{"compound": "SrCu2O3", "space_group": "Cmmm", "system": "Sc substituting for Cu, 1 in 12", "method": "DFT-PBEsol", "substitution energy [eV]": -5.67}
{"compound": "BaGe2", "space_group": "Pnma", "system": "Si substituting for Ge (site 1 of 3), 1 in 32", "method": "DFT-PBEsol", "substitution energy [eV]": 0.29}